First-principles data

hydroxyl-covered β-Ga₂O₃(010) slab with 5.8 terminal and 5.8 bridging OH per nm² of surface, C atom (in C9H24HfN3; bonded to 3 H and N; one of 3 alike) of the adsorbed product of the step O-H* + Hf(NEtMe)4 → O-Hf(NEtMe)3* + HNEtMe, coverage 0.73 × 10¹⁴ cm⁻² | r2SCAN ΔSCF on r2SCAN+rVV10 geometries (remark: its lab check passed, but had no case like this; the product may have lower forms) | C 1s XPS peak position on a binding-energy scale zeroed at the adsorbate-free surface's vacuum level and calibrated with one measured line: 289.78 eV
bare (0001) face of beta-Si₃N₄, C atom (in CH3; bonded to 3 H, and to Si of the surface; one of 2 alike) of reacted AlMe2Cl (split into Al (on N), 2 × CH3 (on Si) and Cl (on Si)), coverage 0.67 × 10¹⁴ cm⁻² | HSE06 ΔSCF on r2SCAN+rVV10 geometries (remark: its lab check passed, but had no case like this; the surface is metastable, as it has a lower form; other products may be lower) | C 1s XPS peak position on a binding-energy scale zeroed at the adsorbate-free surface's vacuum level and calibrated with one measured line: 289.39 eV
hydroxylated m-ZrO₂(1̄11) slab with 4.5 bridge-bonded OH per nm² of surface, C atom (in C4H10O3P; bonded to 3 H and C) of reacted BuPO3H2 (split into C4H10O3P (on Zr) and H (on O)), coverage 0.75 × 10¹⁴ cm⁻² | r2SCAN ΔSCF on r2SCAN+rVV10 geometries (remark: its lab check passed, but had no case like this; other products may be lower) | C 1s XPS peak position on a binding-energy scale zeroed at the adsorbate-free surface's vacuum level and calibrated with one measured line: 289.70 eV
pristine (010) facet of Pnma NiSi (smallest lattice constant b), C atom (bonded to H and 2 C, and to Ni of the surface; one of 2 alike) of intact adsorbed benzene, coverage 0.89 × 10¹⁴ cm⁻² | RPBE ΔSCF on r2SCAN+rVV10 geometries (remark: its lab check passed, but had no case like this; the thin slab distorts; the surface is metastable, as it has a lower form) | C 1s XPS peak position on a Fermi-referenced binding-energy scale calibrated with one measured line: 284.46 eV